First-principles data

| formula | case | method | remark | base-10 logarithm of the per-site net rate in s⁻¹ at 150 °C, assuming no competing reactions | base-10 logarithm of the per-site net rate in s⁻¹ at 250 °C, assuming no competing reactions | base-10 logarithm of the per-site net rate in s⁻¹ at 350 °C, assuming no competing reactions |
|---|---|---|---|---|---|---|
| amorphous HfO2 surface bearing 6.7 OH groups per nm² | reaction O-H* + HfCl4 → O-HfCl3* + HCl at a full inhibitor layer of butanethiol (bound by BuSH + OH* → C4H9S* + H2O; 3.3 per nm²), 1.19 nm² periodic slab, gas held at 10 Pa | transition-state theory on optB88-vdW//r2SCAN+rVV10 | not checked against measurements; from a constrained structure, not a true saddle; one patch of a glass that a learned potential made; with estimated vibrations | 4.0 | 4.1 | 4.0 |
| amorphous SiO2 surface bearing 4.1 OH groups per nm² | reaction O-[C4H12NSi]* + AlMe3 → O-AlMe2* + [C4H12NSi]Me (AlMe3 = trimethylaluminium) at a full inhibitor layer of bis(dimethylamino)dimethylsilane (bound by SiMe2(NMe2)2 + H* → SiC4H12N* + C2H7N; 2.1 per nm²), 1.45 nm² periodic slab, gas held at 10 Pa | transition-state theory on optB88-vdW//r2SCAN+rVV10 | not checked against measurements; one patch of a glass that a learned potential made; other bonds change too; the slab has a lower form; with estimated vibrations | -10.0 | -8.0 | -7.0 |